DFT results

compound, symmetry, functional, result
Au₄IrY₅, P4/mmm, r²SCAN, "ωp 4.89 eV; vF,rms 6.04 ×10⁵ m/s; ρ0 × λ 13.1 ×10⁻¹⁶ Ω m²; minimum plasma energy ħω_p 4.11 eV; maximum plasma frequency 5.24 eV; figure of merit ρλ along the optimal transport axis 11.2 ×10⁻¹⁶ Ω m²"
TaTi₅C₅, C2/m, r²SCAN, "ωp 3.26 eV; vF,rms 3.72 ×10⁵ m/s; ρ0 × λ 18.7 ×10⁻¹⁶ Ω m²; minimum plasma energy ħω_p 3.06 eV; maximum plasma frequency 3.57 eV; figure of merit ρλ along the optimal transport axis 16.1 ×10⁻¹⁶ Ω m²"
InZn₃Zr₁₂, P4/mmm, r²SCAN, "ωp 3.20 eV; vF,rms 3.13 ×10⁵ m/s; ρ0 × λ 16.1 ×10⁻¹⁶ Ω m²; minimum plasma energy ħω_p 3.19 eV; maximum plasma frequency 3.20 eV; figure of merit ρλ along the optimal transport axis 15.7 ×10⁻¹⁶ Ω m²"
Th₄GaSe₃, Pm3̄m, r²SCAN+rVV10, "ωp 3.98 eV; vF,rms 4.60 ×10⁵ m/s; ρ0 × λ 15.8 ×10⁻¹⁶ Ω m²"
Cd₂SrNaF₈, Pmmm, r²SCAN, "ωp 0.94 eV; vF,rms 0.86 ×10⁵ m/s; ρ0 × λ 57.9 ×10⁻¹⁶ Ω m²; minimum plasma energy ħω_p 0.45 eV; maximum plasma frequency 1.16 eV; figure of merit ρλ along the optimal transport axis 41.9 ×10⁻¹⁶ Ω m²"
Ir₂LaGe, I4₁/amd, r²SCAN, "ωp 1.94 eV; vF,rms 3.10 ×10⁵ m/s; ρ0 × λ 42.5 ×10⁻¹⁶ Ω m²; minimum plasma energy ħω_p 1.65 eV; maximum plasma frequency 2.07 eV; figure of merit ρλ along the optimal transport axis 39.1 ×10⁻¹⁶ Ω m²"
In₃NiY₃Si₂, P6̄2m, r²SCAN, "ωp 3.19 eV; vF,rms 4.15 ×10⁵ m/s; ρ0 × λ 22.0 ×10⁻¹⁶ Ω m²; minimum plasma energy ħω_p 2.78 eV; maximum plasma frequency 3.37 eV; figure of merit ρλ along the optimal transport axis 19.7 ×10⁻¹⁶ Ω m²"
EuNiGe, P21/c, r²SCAN, "ωp 1.89 eV; vF,rms 2.30 ×10⁵ m/s; ρ0 × λ 36.1 ×10⁻¹⁶ Ω m²; minimum plasma energy ħω_p 1.55 eV; maximum plasma frequency 2.21 eV; figure of merit ρλ along the optimal transport axis 28.9 ×10⁻¹⁶ Ω m²"
Cu₂Pd₄MnTe, R3̄m, r²SCAN, "ωp 3.80 eV; vF,rms 5.04 ×10⁵ m/s; ρ0 × λ 18.2 ×10⁻¹⁶ Ω m²; minimum plasma energy ħω_p 1.77 eV; maximum plasma frequency 4.48 eV; figure of merit ρλ along the optimal transport axis 13.3 ×10⁻¹⁶ Ω m²"
Ca2Zn10Al, Pnnm, r²SCAN, "ωp 3.96 eV; vF,rms 6.55 ×10⁵ m/s; ρ0 × λ 21.7 ×10⁻¹⁶ Ω m²; minimum plasma energy ħω_p 3.70 eV; maximum plasma frequency 4.23 eV; figure of merit ρλ along the optimal transport axis 19.7 ×10⁻¹⁶ Ω m²"
GaLa₂P, Cmcm, r²SCAN+rVV10, "ωp 2.25 eV; vF,rms 3.20 ×10⁵ m/s; ρ0 × λ 33.2 ×10⁻¹⁶ Ω m²; minimum plasma energy ħω_p 0.61 eV; maximum plasma frequency 2.86 eV; figure of merit ρλ along the optimal transport axis 22.2 ×10⁻¹⁶ Ω m²"
La₄Ge₂N, Cmce, r²SCAN, "ωp 2.21 eV; vF,rms 2.97 ×10⁵ m/s; ρ0 × λ 32.1 ×10⁻¹⁶ Ω m²; minimum plasma energy ħω_p 2.00 eV; maximum plasma frequency 2.42 eV; figure of merit ρλ along the optimal transport axis 25.7 ×10⁻¹⁶ Ω m²"